Simulation summary

| compound | symmetry | case | experiment | method | remark | result |
|---|---|---|---|---|---|---|
| NbTaTi<sub>2</sub>O<sub>8</sub> | No. 12 | - | - | MACE-MPA-0 (machine-learned potential) | - | volume 11.5 Å³/atom |
| GaP | No. 166 | (0001) slab, slab thickness = 12.9 Å | GaP (F-43m): work function 4.7 eV | PBEsol+SOC | - | work function 4.48 eV |
| anti-NiAs-type NbN | - | C<sub>N</sub> center, on 1 of 18 sublattice sites | - | r²SCAN | - | density of states within about 0.4 eV of the Fermi level 0.214 states/eV per atom |
| Janus SnSSe | P3m1 | - | - | HSEsol | - | computed smallest direct gap 1.978 eV |
| rock-salt LiBr | Fm-3m | Mn substituting for Li, 12.5% Mn | undoped LiBr (NaCl structure, Fm-3m): band gap 7.95 eV | rSCAN | doubtful: the moment doesn't fit the electron count, so bands are partly filled on this k-mesh | computed widest gap near the Fermi level 2.465 eV; computed gap between filled and empty levels 0.000 eV |
| Sn<sub>2</sub>Ge<sub>3</sub>CSi<sub>4</sub> | No. 8 | - | - | MACE-MPA-0 (machine-learned potential) | - | transverse speed of sound in a polycrystal 2.518 km/s; elastic Debye temperature 302.7 K |
| Rh<sub>3</sub>CuPd<sub>2</sub> | No. 189 | - | - | PET-OMat-S (machine-learned potential) | - | shear modulus (Hill average) 62.07 GPa; Young's modulus (Hill average) 168.5 GPa; highest zone-centre vibration of the computed cell 219.4 cm⁻¹; energy of mixing from RhCu and RhPd in the P-6m2 structure -12.49 meV/atom |
| TaMo | No. 65 | neutral V<sub>Ta</sub> center, calculated in a cell of 32 atoms | - | r²SCAN+SOC | - | density of states within about 0.4 eV of the Fermi level 0.713 states/eV per atom |
| hexagonal close-packed Os | - | (10-11) slab, slab thickness = 12.5 Å | - | revPBE | - | density of states within about 0.2 eV of the Fermi level 0.850 states/eV per atom |
| Mg2AsI | R3m | (11-20) surface, 4.4 Å film | - | GGA-PBE | - | surface energy 0.25 J/m2 |
| NbAsP | - | (100) thin film, roughly 8 angstroms thick, using the ordered phase's crystallographic axes, outermost arsenic atoms replaced by silicon | - | GGA-PBEsol | - | mean distance to the nearest neighbour 2.394 Å; height between the outermost atoms 6.387 Å; distance from a replaced site to the nearest atom of the rest of the film 2.574 Å |
| β-NbNO | - | (010) slab, slab thickness = 7.5 Å | - | vdW-DF-cx | - | electron affinity 2.13 eV |